First-principles data

Q: What does r2SCAN+rVV10 give for a Zn atom (in CH3Zn; bonded to C, and to 3 Co of the surface) of reacted ZnMe2 (split into CH3Zn (on Co) and CH3 (on Co)) on bare Co(0001) surface (coverage 1.19 × 10¹⁴ cm⁻²) (remark: other products may be lower)?
A: The bond length Zn-C is 1.94 Å, the shortest bond length Zn-Co (to the surface) is 2.52 Å, the longest bond length Zn-Co (to the surface) is 2.53 Å and the height above the adsorbate-free surface's top heavy atom is 2.1 Å.

Q: What does rev-vdW-DF2 give for Rh(Me-amd)(CO)2 adsorbed on Rh(111) precovered with 10.2 O per nm² (1.57 nm² cell, Me-amd: N,N'-dimethylacetamidinate)?
A: The C-C bond length within the adsorbate is 1.48 Å and the longest C-O bond length within the adsorbate is 1.17 Å.

Q: What does RPBE ΔSCF on r2SCAN+rVV10 geometries give for a Ru atom (bonded to H and 6 C, and to 2 Si and Ni of the surface) of intact adsorbed RuCp2 on NiSi(010) (clean surface, Pnma indexing, b = shortest axis) (coverage 0.89 × 10¹⁴ cm⁻²) (remark: not checked against measurements; the thin slab distorts; the surface is metastable, as it has a lower form; partly dissociated, with a bond stretched by over 18%; less sure for a transition metal in a compound)?
A: The core-level Ru 3d5/2 binding-energy shift (relative to Ru bonded to 10 C in gaseous RuCp2, after adding the adsorbate-free surface's work function) is -1.09 eV.

Q: What does r²SCAN give for α-phase Ga2O3 (space group R-3c) with 3.12% of the Ga atoms replaced by Ge (1.3×10²¹ cm⁻³) (periodic array of neutral dopants, at the undoped r2SCAN lattice, site symmetry 3) (remark: not checked against measurements)?
A: The mean nearest-neighbor distance of Ge is 1.931 Å, the shortest nearest-neighbor distance of Ge is 1.873 Å, the longest nearest-neighbor distance of Ge is 1.989 Å, the displacement of Ge from the lattice site is 0.06 Å and the mean nearest-neighbor distance of the replaced atom in the undoped host is 1.999 Å.

Q: What does RPBE give for a single Au adatom on Pt(111) under 3% of biaxial tension (remark: not checked against measurements)?
A: The hopping diffusion barrier in the easiest direction is 0.221 eV.

Task: estimate the r2SCAN with a full core hole result for the O atom (of those within 4 Å) whose 1s level changes most at an O vacancy (charge 0) in amorphous indium zinc oxide with an atomic In:Zn ratio of 1:5 (remark: such values missed their lab check; a learned potential made the glass; some sites may ionize in a larger cell; some sites include a lasting rearrangement of the glass).
Answer: onset of the O K-edge absorption (where the cross-section reaches 0.25 Mb, with 1 eV broadening, calibrated to ZnO's measured peak, mean over 24 sites) 531.57 eV, onset of the O K-edge absorption (where the cross-section reaches 0.25 Mb, with 1 eV broadening, calibrated to ZnO's measured peak, lowest of 24 sites) 530.42 eV, onset of the O K-edge absorption (where the cross-section reaches 0.25 Mb, with 1 eV broadening, calibrated to ZnO's measured peak, highest of 24 sites) 532.14 eV, scatter (1σ) of the onset of the O K-edge absorption (over 24 sites) 0.44 eV, onset of the O K-edge absorption (where the cross-section reaches 0.25 Mb, with 1 eV broadening, calibrated to ZnO's measured peak, mean over the 9 sites where it's bonded to 1 In and 3 Zn) 531.54 eV and onset of the O K-edge absorption (where the cross-section reaches 0.25 Mb, with 1 eV broadening, calibrated to ZnO's measured peak, mean over the 8 sites where it's bonded to 4 Zn) 531.78 eV

Q: What does harmonic transition-state theory on optB88-vdW//rev-vdW-DF2 give for the reaction Ru(CO)4* → Ru(CO)3* + CO* on Ru/Si-terminated CsCl-type RuSi(110) precovered with 4.1 CO per nm² (simulation cell of 0.97 nm² in the surface plane) (remark: the same calculation in rev-vdW-DF2 missed its lab check on clean surfaces' barriers; it may split as it lands; the barrier may be too high, as the path starts above the reactants' lowest state; the saddle has no imaginary mode on a rigid slab; may be too fast, as any rise to the separated fragments isn't counted)?
A: The log10 of the forward rate constant in s⁻¹ (200 °C) is 9.3, the log10 of the forward rate constant in s⁻¹ (300 °C) is 9.8 and the log10 of the forward rate constant in s⁻¹ (400 °C) is 10.2.

Task: estimate the r²SCAN result for a Li substitutional on Si in Si2ON2 in Cmc21, #36.
Answer: displacement of the Li atom from the lattice site (charge +1) 2.50 Å

Task: estimate the PBEsol result for the Σ3 (110) twist grain boundary in bcc Mo (0 K tensile test along the boundary normal without Poisson contraction, 39-site bicrystal, smallest width 2.7 Å, boundary separation 15 Å, cutoff energy 450 eV, strain referenced to the pristine bicrystal length, tensile positive) (remark: not fully relaxed).
Answer: normal stress (at 19.5% strain) 25.7 GPa and normal stress (at 21% strain) 27.8 GPa

Q: What does r2SCAN ΔSCF on r2SCAN+rVV10 geometries give for a Si atom (bonded to H and 3 Cl) of intact adsorbed SiHCl3 on bare anatase TiO2(101) (coverage 0.86 per nm²) (remark: not checked against measurements; at best metastable, as a reacted form is lower)?
A: The core-level Si 2p3/2 binding-energy shift (relative to Si bonded to H and 3 Cl in gaseous SiHCl3) is -0.61 eV, the initial-state part of the Si 2p3/2 shift (relative to Si bonded to H and 3 Cl in gaseous SiHCl3) is 0.58 eV and the final-state (screening) part of the Si 2p3/2 shift (relative to Si bonded to H and 3 Cl in gaseous SiHCl3) is -1.19 eV.

Task: estimate the BEEF-vdW + harmonic transition-state theory on rescaled rev-vdW-DF2 geometries and vibrations result for boron in-diffusion at Nb(110) (1.6 B/nm², most stable site at depth ≤ 2.15 Å → most stable site at 2.15–4.3 Å depth) (remark: not checked against measurements).
Answer: log10 of the rate constant in s⁻¹ (200 °C) -1.3, log10 of the rate constant in s⁻¹ (300 °C) 1.2 and log10 of the rate constant in s⁻¹ (400 °C) 3.0

Task: estimate the r²SCAN result for Mn on W's site next to a vacancy of W in W in Im-3m (in the lowest form on its migration path).
Answer: local moment on the solute 3.2 μB and change in the total moment from the defect 2.8 μB

Task: estimate the optB86b-vdW on r2SCAN geometries result for Co diffusion via vacancies in Ru2Al3 in I4/mmm, #139 (substituting for Al, as a complex with a vacant Al site) (remark: the same calculation in r2SCAN missed its lab check; an upper bound).
Answer: activation energy of diffusion at a fixed vacancy concentration 0.72 eV

Task: estimate the LDA result for rock-salt Al0.67Sc0.33N co-doped with 2.08 at.% Zn and 2.08 at.% Ti (cation basis) (stress-free, Al30Sc16TiZnN48 SQS supercell, one configuration) (remark: the same calculation in HSE06 missed its lab check).
Answer: calculated band gap (counting any defect levels) 0.89 eV

Q: What does rev-vdW-DF2 give for the band of the rock of CH3 bonded to Si (mixed with the antisymmetric Si-C stretch of CH3 bonded to Si; the 2nd highest in wavenumber of 3 such; 2 modes per cell) at the reacting site after the step N-H* + SiMe3(NMe2) → N-SiMe3* + HNMe2 on silicon (100)-(2×1) surface with one NH2 group and one hydrogen atom per dimer and the groups lined up on one side of the row (lateral cell size 1.2 nm²) (remark: the product may have lower forms)?
A: The harmonic wavenumber (intensity-weighted mean) is 743 cm-1.

Q: What does HISS give for Cl on As's site in zinc-blende GaAs in F-43m (net spin 1 μB at charge +1 and 0 μB at charge 0) (remark: one charge is never the lowest (negative U); from an extrapolated curve; such values missed their lab check)?
A: The relaxation energy (charge +1, from the geometry of charge 0) is 1.42 eV.